Within r²SCAN, a single oxygen vacancy with an added NH unit near the amorphous HfO<sub>2</sub>/amorphous In<sub>2</sub>O<sub>3</sub> heterointerface (0.0 angstroms inside the HfO<sub>2</sub> (amorphous) from interface 1) (remark: one site in one model; the glass itself may hold the carrier; the passivant doesn't stay bonded at the defect; the defect moves or rebonds away from this site; its depth differs with its charge; the same calculation in HSE06 missed its lab check) is found to have an ε(+5/0) − E<sub>VBM</sub>, a-In<sub>2</sub>O<sub>3</sub> of 0.86 eV.